Computed values

| Crystal | Space group | System | Method | Remark | Result |
|---|---|---|---|---|---|
| Ni(001)/Pca2_1-Hf0.5Zr0.5O2(001)/Ni(001) junction in short circuit | - | ordered alloy, 10 cation layers thick, Ni (fcc) strained to the film's in-plane lattice, single-domain state, abrupt interfaces, polarization zero at cubic fluorite, layer 1 on the negative bound-charge side | r²SCAN+rVV10 | not checked against measurements | N(E_F) in cation plane 7 2.6e-05 per eV per cation; N(E_F) in cation plane 8 0.00037 per eV per cation; N(E_F) in cation plane 9 0.0042 per eV per cation; N(E_F) in cation plane 10 0.070 per eV per cation |
| the second transition state in the aqueous oxidation of the Si-Ge bond of Si(GeH3)(SiH3)(OH)-GeH3 (a cluster model of SiGe) by HO2⁻ | - | 3 further explicit waters, etchant at 1 mol/L, multistep oxidation; at this point: Ge-O forms, Si-Ge breaks, O-O breaks and H transfer | ωB97M-V/SMD//B3LYP-D4 | - | Wiberg index of the scissile Si–Ge bond to the leaving group 0.57; central Si atomic charge (IAO) 0.89 e; IAO charge on the leaving Ge 0.06 e |
| bare θ-TaN(0001), ending in Ta | - | surface Ta atom (bonded to 3 N, and to 2 O and Cl of the adsorbate; level with the adsorbate-free surface's top heavy atom) beside reacted MoO2Cl2 (split into ClMo (on Ta), 2 × O (on Ta) and Cl (on Ta)), surface coverage 1.12 nm⁻² | r²SCAN ΔSCF on r²SCAN+rVV10 geometries | its lab check passed, but had no case like this; the surface is metastable, as it has a lower form; its calibration, in a metal, may not carry over; other products may be lower | Ta 4f7/2 core-level binding energy relative to E_F (calibrated against one experimental peak) 23.47 eV |
| silicon on the hafnium site near the interface of a-HfO2 on a-In3GaZn2O8 | - | 1.5 Å into the amorphous HfO2 from interface 1, at a site bonded to 6 O, Fermi level at the VBM of amorphous In3GaZn2O8, against Si and hcp Hf | r2SCAN | one site in one model; not checked against measurements | ΔE_f, charge state 0 3.91 eV |
| 2H-MoTe2 (P63/mmc) with Br on 1.56% of the Te sites (4.1×10²⁰ cm⁻³) | - | bulk layered crystal, periodic array of neutral dopants, at the undoped r2SCAN+rVV10 lattice, site symmetry 3m, no spin-orbit coupling | r²SCAN on r²SCAN+rVV10 geometries | the same calculation in HSE06 missed its lab check; another form is close in energy, and other methods may prefer it | calculated change in E_g with doping (host-like valence edge to host-like conduction edge) -0.019 eV |
| monoclinic HfO2(001) on amorphous SiO2 | - | O atom (bonded to 4 Hf at 2.13 to 2.25 Å; 3.0 Å from the defect's centre; 2.7 Å into the monoclinic HfO2 from the interface) at an O vacancy (charge 0; 3.5 Å into the monoclinic HfO2 from the interface) in a stack | HSE06 | one small model of the interface | ground-state intrinsic atomic orbital charge q_IAO of O -0.79 e |
| HfZrO4 | Pc | N_O-La_Hf, polar orthorhombic phase, Hf and Zr in alternate (001) planes, charge 0, at a 4-fold site of O, C1 symmetry, local vibrational mode: the only one, mainly a stretch of O-N | r2SCAN | may lie within the host's longitudinal optical band | mode kinetic energy fraction on the defect N 0.49; fraction of the mode's kinetic energy on one O atom 1.52 Å from the defect N atom 0.43 |
| GaAs | - | H_i-Ga_As, spin-polarized, total moment 0 μB at charge state +1 and 1 μB at charge state 0 | HSE06 | the spin is unsure; such energies were too low in their lab check | photon energy of vertical emission on electron capture at charge +1, if radiative 0.65 eV; vertical optical transition energy for electron ionization at q = 0 1.35 eV; vertical optical ionization energy, hole to the valence band, initial charge state +1 0.70 eV |